First-principles data

Formula  Symmetry  System  Functional  Remark  Result
bare monoclinic HfO2(-111)  -  surface Hf atom (bonded to 6 O, and to O of the adsorbate; 1.3 Å below the adsorbate-free surface's top heavy atom) beside intact adsorbed EtCOOH, coverage 0.76 per nm²  r2SCAN ΔSCF on r2SCAN+rVV10 geometries  its lab check passed, but had no case like this; at best metastable, as a reacted form is lower; a bond of the surface opens; less sure for a transition metal in a compound  Hf 4f7/2 binding energy shift relative to the substrate peak 0.10 eV; Hf 4f7/2 CLS in the initial-state approximation, relative to the substrate peak -0.03 eV; final-state contribution to the Hf 4f7/2 core-level shift relative to the substrate peak 0.13 eV
free-standing (001)-cut membrane of rutile-structured TiO<sub>2</sub> (P42/mnm) comprising 10 cationic layers  -  2×2 in-plane cell, 3 excess O bonded as peroxide on each of the two surfaces per 84 Å²  LDA on r2SCAN+rVV10 geometries  not checked against measurements; these methods wrongly put other TiO2 phases below rutile  energy relative to bulk rutile (P42/mnm) and isolated O<sub>2</sub> at 0 K 404.5 meV per cation
A-type La<sub>2</sub>O<sub>3</sub>  -  Co<sub>i</sub>, in the lowest-lying minimum on its diffusion path  DFT (PBEsol)  the supercell may bias an open shell's anisotropy; not checked against measurements  lowest principal elastic dipole moment at charge +1 and E<sub>F</sub> = E<sub>v</sub> (positive sign: defect expands the lattice) -0.3 eV; intermediate principal value of the force dipole tensor (elastic dipole, positive for dilation of the crystal) in the +1 charge state, E<sub>F</sub> at the valence band top -0.3 eV; largest principal value of the elastic dipole tensor in charge state +1 with the Fermi level at the VBM (positive for lattice expansion) 7.0 eV
2H-WSe2 (P63/mmc) with Sb on 2.08% of the Se sites (6.7×10²⁰ cm⁻³)  -  bulk layered crystal, periodic array of neutral dopants, at the undoped r2SCAN+rVV10 lattice, no spin-orbit coupling  r2SCAN on r2SCAN+rVV10 geometries  not checked against measurements  calculated band gap E<sub>g</sub> of the undoped host 1.136 eV
non-crystalline In-Ga oxide of metal composition In:Ga = 1:1  -  In atom (bonded to 5 O; 3.56 Å from the defect) at an O vacancy (charge +2; the missing O was bonded to 1 In and 2 Ga; nearest metals Ga at 2.1 Å, In at 2.3 Å, Ga at 2.4 Å, Ga at 3.0 Å and In at 3.5 Å)  DFT (r2SCAN)  not checked against measurements; a learned potential made the glass; without the cell's charged background, about 0.2 eV higher per unit of positive charge; with the core hole its sign may differ  initial-state In 1s core-level binding energy shift relative to the In average in the defect-free film 0.37 eV; initial-state chemical shift of the In 1s XPS binding energy from the same atom's defect-free value 0.01 eV
zinc-blende SeZn  F-43m  N<sub>Se</sub>-Li<sub>Zn</sub> complex, ground-state configuration in each charge state  DFT (r2SCAN)  not checked against measurements  relaxation volume ΔV<sub>rel</sub> of the -1 charge state, Fermi energy at the valence band edge -23.6 Å3; trace of the relaxation volume tensor for q = -1, E<sub>F</sub> at the CBM -34.1 Å3; gradient of formation energy against tensile biaxial strain, (001) plane, charge -1, p-type limit (E<sub>F</sub> at VBM) 79 meV/%; lowest slope of formation energy vs. tensile strain among defect orientations, uniaxial stress along [110], charge -1, Fermi level at the valence band maximum 37 meV/%; max. dE_f/dε over orientations (uniaxial stress ∥ [110], tensile ε > 0, q = -1, E<sub>F</sub> = E<sub>VBM</sub>) 43 meV/%
CH<sub>3</sub> adsorbed on CO-precovered Ru(0001) with 5.9 CO per nm²  -  cell cross-section 1.02 nm^2  rev-vdW-DF2  -  shortest C–Ru bond length between adsorbate and surface 2.29 Å; C–H bond length in the adsorbate 1.12 Å
alpha-Al<sub>2</sub>O<sub>3</sub>  R-3c  V<sub>Al</sub>-C<sub>Al</sub> complex, ground-state configuration in each charge state  hybrid DFT (HSE06)  the supercell may bias an open shell's anisotropy; not checked against measurements  gradient of formation energy against tensile biaxial strain, (001) plane, charge -1, p-type limit (E<sub>F</sub> at VBM) -57 meV/%; lowest slope of formation energy vs. tensile strain among defect orientations, uniaxial stress along [100], charge -1, Fermi level at the valence band maximum -45 meV/%; max. dE_f/dε over orientations (uniaxial stress ∥ [100], tensile ε > 0, q = -1, E<sub>F</sub> = E<sub>VBM</sub>) 12 meV/%